DFT results

Within r2SCAN+rVV10 and r2SCAN, Sb<sub>2</sub>Te<sub>2</sub>Se in R3m, No. 160 is found to have a frequency of the strongest IR mode of 57 cm^-1, an integrated intensity of the strongest infrared absorption band of 3403 km/mol, a summed IR intensity ΣI_IR of 4760 km/mol and a highest polar LO phonon frequency of 182 cm^-1.

Within r2SCAN + SOC, Cu<sub>3</sub>VTeS<sub>3</sub> in R3m, No. 160 (remark: The undoped crystal's own electrons and holes change the coefficient by 10 μV/K or more up to 10¹⁸ per cm³ at 900 K, and the second set's often at heavier doping and lower temperature too. Those values hang on the gap, and on giving electrons and holes the same relaxation time. r2SCAN usually makes a gap too narrow. HSE06 gives these bands a gap of 1.56 eV) is found to have a relaxation-time-normalized electrical conductivity of the undoped crystal at 600 K of 0.0018 ×10¹⁸ per Ω m s and a relaxation-time-normalized electrical conductivity of the undoped crystal at 900 K of 0.059 ×10¹⁸ per Ω m s.

Within r2SCAN+U, MoO<sub>2</sub>Te in P-1, No. 2 (at 300 K) (remark: metallic, and in good metals electrons carry most of the heat; the lattice part leaves out scattering by electrons, so may be too high) is found to have a κ<sub>ph</sub> ∥ a of 7.6 W m⁻¹ K⁻¹, a b-direction phonon thermal conductivity k<sub>ph</sub> of 7.8 W m⁻¹ K⁻¹ and a c-axis phonon thermal conductivity k<sub>ph</sub> of 5.9 W m⁻¹ K⁻¹.

Within r2SCAN, La<sub>3</sub>MnGaS<sub>7</sub> in P6<sub>3</sub>, No. 173 (at 600 K) is found to have a frequency below which phonons contribute 50% of κ<sub>L</sub> in 100 nm grains of 39 cm^-1 and a frequency below which phonons contribute 90% of κ<sub>L</sub> in 100 nm grains of 102 cm^-1.

Within r2SCAN + SOC, electrons in La2ZrO5 in Pnma is found to have a thermopower S with 1e+18 carriers/cm³ at 600 K of -738 μV K⁻¹, a thermopower S with 1e+19 carriers/cm³ at 600 K of -540 μV K⁻¹, a thermopower S with 1e+20 carriers/cm³ at 600 K of -342 μV K⁻¹ and a thermopower S with 1e+21 carriers/cm³ at 600 K of -147 μV K⁻¹.

Within r2SCAN+U, MgMnB2O5 in P-1 is found to have a computed electronic band gap of 4.1 eV.

ZnMn<sub>3</sub>F<sub>8</sub> in C222, No. 21 (at 300 K) was studied in r2SCAN+U, where its percentage ratio of third-order to harmonic forces under classical thermal sampling equals 24, its percent 4-phonon contribution to τ⁻¹ of heat-carrying phonons equals 14 and its percentage of κ<sub>lat</sub> carried by phonon coherences equals 15.

Within r2SCAN, TiPtGa in P6<sub>3</sub>/mmc, No. 194 is found to have a highest phonon frequency ω<sub>max</sub> of 271 cm^-1, a mean vibrational frequency of 158 cm^-1, a Debye temperature from the first moment of the phonon density of states of 303 K, a largest phonon band gap of 0 cm^-1, an energy of zero-point lattice vibrations of 29.4 meV atom⁻¹ and a constant-volume specific heat capacity at 298 K of 0.226 J/(g K).

TlSbF<sub>4</sub> in P2<sub>1</sub>/c, No. 14 was studied in r2SCAN, where its rms vibrational amplitude of thallium along a single axis at T = 0 K equals 0.049 Å, its rms vibrational amplitude of antimony along a single axis at T = 0 K equals 0.043 Å and its rms vibrational amplitude of fluorine along a single axis at T = 0 K equals 0.079 Å.

half-Heusler ZrNiSn in F-43m (at 600 K) was studied in r2SCAN, where its percentage ratio of third-order to harmonic forces under classical thermal sampling equals 18, its percent 4-phonon contribution to τ⁻¹ of heat-carrying phonons equals 9 and its percentage of κ<sub>lat</sub> carried by phonon coherences equals 2.

Within HSE06 + SOC, conduction electrons in CaSn<sub>5</sub>Te<sub>6</sub> in C2/m, No. 12 is found to have a thermopower S with 1e+18 carriers/cm³ at 300 K of -279 μV K⁻¹, a thermopower S with 1e+19 carriers/cm³ at 300 K of -177 μV K⁻¹, a thermopower S with 1e+20 carriers/cm³ at 300 K of -115 μV K⁻¹ and a thermopower S with 1e+21 carriers/cm³ at 300 K of -33 μV K⁻¹.

Bi<sub>3</sub>AsTe<sub>3</sub>S<sub>3</sub> in R3m, No. 160 was studied in r2SCAN+rVV10 (remark: has imaginary modes; may be too low, without LO-TO splitting), where its highest phonon frequency ω<sub>max</sub> equals 248 cm^-1.